DFT results

r2SCAN+rVV10 on rev-vdW-DF2 geometries run on bare Ir(111), ordered monolayer of the phosphonic acid C6H2F5O3P (R-PO(OH)2 → RPO3H* + ½ H2, R = pentafluorophenyl), 3.93 molecules per nm², 2 per cell (remark: not checked against measurements; a thicker slab probably binds a little more strongly) finished: grafting energy per molecule from the vapour onto the ungrafted surface (favourable when negative) = -2.00 eV
BEEF-vdW on rev-vdW-DF2 geometries run on bare Pt(111) substrate, ordered monolayer of the phosphonic acid C12H11O3P (R-PO(OH)2 → RPO3H* + ½ H2, R = biphenyl-4-yl), coverage 4.28 molecules nm⁻², 2 per surface cell (remark: not checked against measurements) finished: grafting energy per molecule from the vapour onto the ungrafted surface (favourable when negative) = -0.70 eV, WF of the uncoated surface = 5.92 eV
BEEF-vdW on rev-vdW-DF2 geometries run on Si(111), with one OH on each top Si atom, ordered monolayer of the silanetriol C4H12O3Si (O-H* + R-Si(OH)3 → O-Si(OH)2R* + H2O, R = butyl), 3.13 molecules per nm², 2 per cell (remark: not checked against measurements; the silanes aren't cross-linked) finished: grafting energy per molecule from the vapour onto the ungrafted surface (favourable when negative) = -0.87 eV
rev-vdW-DF2 run on bare ZrN(100), ordered monolayer of the amine C4H11N (R-NH2 → RNH2*, R = butyl), 3.18 molecules per nm², 1 per cell (remark: not checked against measurements) finished: grafting energy per molecule from the vapour onto the ungrafted surface (favourable when negative) = -1.31 eV, area-normalized reaction energy with respect to the uncoated substrate and the vapor (negative values favorable) = -4.2 eV/nm², WF of the uncoated surface = 2.73 eV
BEEF-vdW on rev-vdW-DF2 geometries run on clean rutile TiO2 (110) surface, ordered monolayer of the thiol C11H24OS (R-SH → RS* + H*, R = 11-hydroxyundecyl, H* on a surface anion), coverage 3.49 molecules nm⁻², 2 per surface cell (remark: not checked against measurements; sensitive to the slab's thickness; protons moved, so the layer isn't quite the equation's product) finished: grafting energy per molecule from the vapour onto the ungrafted surface (favourable when negative) = -1.03 eV
rev-vdW-DF2 run on uncoated RuAl(110) substrate, ordered monolayer of the carboxylic acid C12H24O3 (R-COOH → RCOO* + ½ H2, R = 11-hydroxyundecyl), coverage 3.99 molecules nm⁻², 1 per surface cell (remark: not checked against measurements; r2SCAN+rVV10's magnetism here may be an artefact) finished: grafting energy per molecule from the vapour onto the ungrafted surface (favourable when negative) = -2.22 eV, area-normalized reaction energy with respect to the uncoated substrate and the vapor (negative values favorable) = -8.9 eV/nm², WF of the uncoated surface = 4.97 eV
BEEF-vdW on rev-vdW-DF2 geometries run on bare Ni(111) substrate, ordered monolayer of the phosphonic acid C12H27O3P (R-PO(OH)2 → RPO3* + H2, R = dodecyl), coverage 4.81 molecules nm⁻², 1 per surface cell (remark: not checked against measurements) finished: grafting energy per molecule from the vapour onto the ungrafted surface (favourable when negative) = -0.84 eV, WF of the uncoated surface = 5.28 eV
rev-vdW-DF2 run on bare Ti(0001), ordered monolayer of the amine C4H11N (R-NH2 → RNH2*, R = butyl), 5.39 molecules per nm², 2 per cell (remark: not checked against measurements; r2SCAN+rVV10's magnetism here may be an artefact; without spin, though the layer may be magnetic) finished: grafting energy per molecule from the vapour onto the ungrafted surface (favourable when negative) = -1.24 eV, area-normalized reaction energy with respect to the uncoated substrate and the vapor (negative values favorable) = -6.7 eV/nm²
r2SCAN+rVV10 on rev-vdW-DF2 geometries run on hydroxylated m-HfO2(-111) (terminal OH: 2.3 per nm², bridging OH: 2.3 per nm²), ordered monolayer of the silanetriol C4H12O3Si (O-H* + R-Si(OH)3 → O-Si(OH)2R* + H2O, R = butyl), coverage 4.58 molecules nm⁻², 2 per surface cell (remark: not checked against measurements; the silanes aren't cross-linked) finished: grafting energy per molecule from the vapour onto the ungrafted surface (favourable when negative) = -1.48 eV
optB88-vdW on rev-vdW-DF2 geometries run on bare tetragonal SrTiO3(001), SrO-ended, ordered monolayer of the alcohol C10H5F17O (R-OH → RO* + H*, R = 1H,1H,2H,2H-perfluorodecyl, H* on a surface anion), coverage 1.65 molecules nm⁻², 1 per surface cell (remark: not checked against measurements) finished: grafting energy per molecule from the vapour onto the ungrafted surface (favourable when negative) = -2.81 eV
r2SCAN+rVV10 on rev-vdW-DF2 geometries run on clean hexagonal La2O3(0001) slab, ordered monolayer of the thiol C8H18S (R-SH → RS* + H*, R = octyl, H* on a surface anion), coverage 3.74 molecules nm⁻², 2 per surface cell (remark: not checked against measurements; includes a rearrangement of the surface) finished: grafting energy per molecule from the vapour onto the ungrafted surface (favourable when negative) = -2.12 eV
rev-vdW-DF2 run on bare w-ZnO(10-10), ordered monolayer of the amine C12H27N (R-NH2 → RNH2*, R = dodecyl), coverage 2.98 molecules nm⁻², 1 per surface cell (remark: not checked against measurements) finished: grafting energy per molecule from the vapour onto the ungrafted surface (favourable when negative) = -2.40 eV, area-normalized reaction energy with respect to the uncoated substrate and the vapor (negative values favorable) = -7.2 eV/nm²
r2SCAN+rVV10 on rev-vdW-DF2 geometries run on uncoated TiC(100) substrate, ordered monolayer of the thiol C18H38S (R-SH → RS* + ½ H2, R = octadecyl), coverage 3.57 molecules nm⁻², 1 per surface cell (remark: not checked against measurements) finished: grafting energy per molecule from the vapour onto the ungrafted surface (favourable when negative) = -2.44 eV, WF of the uncoated surface = 4.56 eV
rev-vdW-DF2 run on bare CoSi2(111), ending in a Si-Co-Si trilayer, ordered monolayer of the thiol C10H5F17S (R-SH → RS* + ½ H2, R = 1H,1H,2H,2H-perfluorodecyl), coverage 2.34 molecules nm⁻², 2 per surface cell (remark: not checked against measurements) finished: grafting energy per molecule from the vapour onto the ungrafted surface (favourable when negative) = -2.08 eV, area-normalized reaction energy with respect to the uncoated substrate and the vapor (negative values favorable) = -4.9 eV/nm², WF of the uncoated surface = 5.31 eV
rev-vdW-DF2 run on bare Cu(100) substrate, ordered monolayer of the alkyne C12H5F17 (R-C≡CH → RCC* + ½ H2, R = 1H,1H,2H,2H-perfluorodecyl), coverage 3.16 molecules nm⁻², 1 per surface cell (remark: not checked against measurements) finished: grafting energy per molecule from the vapour onto the ungrafted surface (favourable when negative) = -1.73 eV, area-normalized reaction energy with respect to the uncoated substrate and the vapor (negative values favorable) = -5.5 eV/nm², WF of the uncoated surface = 4.81 eV
BEEF-vdW on rev-vdW-DF2 geometries run on bare Ta(110) substrate, ordered monolayer of C6H6O (R-OH → RO* + ½ H2, R = phenyl), coverage 5.21 molecules nm⁻², 2 per surface cell (remark: not checked against measurements) finished: grafting energy per molecule from the vapour onto the ungrafted surface (favourable when negative) = -1.79 eV, WF of the uncoated surface = 5.01 eV
rev-vdW-DF2 run on bare Rh(111) substrate, ordered monolayer of the sulfonic acid C8H18O3S (R-SO3H → RSO3* + ½ H2, R = octyl), coverage 4.6 molecules nm⁻², 2 per surface cell (remark: not checked against measurements) finished: grafting energy per molecule from the vapour onto the ungrafted surface (favourable when negative) = -1.72 eV, area-normalized reaction energy with respect to the uncoated substrate and the vapor (negative values favorable) = -7.9 eV/nm², WF of the uncoated surface = 5.46 eV
optB88-vdW on rev-vdW-DF2 geometries run on bare NiAl(110), ordered monolayer of the carboxylic acid C13H10O2 (R-COOH → RCOO* + ½ H2, R = biphenyl-4-yl), 3.46 molecules per nm², 2 per cell (remark: not checked against measurements) finished: grafting energy per molecule from the vapour onto the ungrafted surface (favourable when negative) = -2.47 eV
r2SCAN+rVV10 on rev-vdW-DF2 geometries run on bare Pd(111), ordered monolayer of the carboxylic acid C11H5F17O2 (R-COOH → RCOO* + ½ H2, R = 1H,1H,2H,2H-perfluorodecyl), 2.54 molecules per nm², 1 per cell (remark: not checked against measurements; r2SCAN+rVV10's magnetism here may be an artefact; without spin, though the layer may be magnetic) finished: grafting energy per molecule from the vapour onto the ungrafted surface (favourable when negative) = -1.22 eV
r2SCAN+rVV10 on rev-vdW-DF2 geometries run on bare (001) surface of the monoclinic polymorph of ZrO2, ordered monolayer of the alcohol C4H10O (R-OH → RO* + H*, R = butyl, H* on a surface anion), coverage 3.73 molecules nm⁻², 1 per surface cell (remark: not checked against measurements; the surface may rebuild to a lower form) finished: grafting energy per molecule from the vapour onto the ungrafted surface (favourable when negative) = -2.46 eV
r2SCAN+rVV10 on rev-vdW-DF2 geometries run on bare WC(0001), ending in W, ordered monolayer of the amine C10H6F17N (R-NH2 → RNH2*, R = 1H,1H,2H,2H-perfluorodecyl), 2.73 molecules per nm², 1 per cell (remark: not checked against measurements) finished: grafting energy per molecule from the vapour onto the ungrafted surface (favourable when negative) = -2.16 eV, WF of the uncoated surface = 5.15 eV
optB88-vdW on rev-vdW-DF2 geometries run on bare Au(111) substrate, ordered monolayer of the carboxylic acid C3H6O2 (R-COOH → RCOO* + ½ H2, R = ethyl), coverage 4.58 molecules nm⁻², 1 per surface cell (remark: not checked against measurements; without the herringbone reconstruction) finished: grafting energy per molecule from the vapour onto the ungrafted surface (favourable when negative) = -0.08 eV
rev-vdW-DF2 run on bare W(110) substrate, ordered monolayer of the thiol C11H25NS (R-SH → RS* + ½ H2, R = 11-aminoundecyl), coverage 4.04 molecules nm⁻², 2 per surface cell (remark: not checked against measurements) finished: grafting energy per molecule from the vapour onto the ungrafted surface (favourable when negative) = -3.36 eV, area-normalized reaction energy with respect to the uncoated substrate and the vapor (negative values favorable) = -13.6 eV/nm², WF of the uncoated surface = 5.07 eV
rev-vdW-DF2 run on clean (1-102) facet of α-phase Al2O3, ordered monolayer of the carboxylic acid C13H26O2 (R-COOH → RCOO* + H*, R = dodecyl, H* on a surface anion), coverage 4.11 molecules nm⁻², 1 per surface cell (remark: not checked against measurements) finished: grafting energy per molecule from the vapour onto the ungrafted surface (favourable when negative) = -3.92 eV, area-normalized reaction energy with respect to the uncoated substrate and the vapor (negative values favorable) = -16.1 eV/nm²